Simulation summary

Task: estimate the HSE06-D3(BJ)//r²SCAN+rVV10 with a CCSD(T) cluster correction result for the etch step (*O)SiF3 + H2O(g) → *OH + SiF3(OH)(g) (H2O breaking the last Si-O back bond; once the site has reacted with 3 HF) on dehydroxylated α-quartz SiO2(0001) with siloxane bridges (A_cell = 1.44 nm²) (remark: r2SCAN+rVV10 missed its lab check on barriers).
Answer: energy barrier from the adsorbed reactants to the transition state 1.51 eV, E_TS (relative to separated reactants) 0.96 eV and reverse barrier height measured from the adsorbed product state 1.35 eV